* amorphous Al2O3 with 7.2 F per nm², reaction F* + Hf(NEtMe)4 → NEtMe* + HfF(NEtMe)3 (Hf(NEtMe)4 = tetrakis(ethylmethylamido)hafnium), 2.22 nm² cell: optB88-vdW//r2SCAN+rVV10 (remark: r2SCAN+rVV10 missed its lab check on barriers; a lower path may exist; includes a rearrangement of the surface; one patch of a glass that a learned potential made; the saddle may be that of another motion; the slab has a lower form) activation energy E_a referenced to the adsorbed state 2.64 eV
* Cu₂O(100) with a bridging-OH density of 5.6 nm⁻² (copper native-oxide model), holding the O-WCl₄* left when WCl₅ reacts with O-H* and releases HCl, reaction WCl4* + H2 → WHCl3* + HCl, A = 1.43 nm² per cell: optB88-vdW//r2SCAN+rVV10 (remark: not checked against measurements) activation energy E_a referenced to the adsorbed state 1.18 eV, E_TS relative to the separated reactants 1.24 eV, E(adsorbed products) − E(separated reactants) 0.89 eV, reaction energy between isolated reactants and isolated products 1.33 eV, energy cost of desorbing the volatile by-product 0.44 eV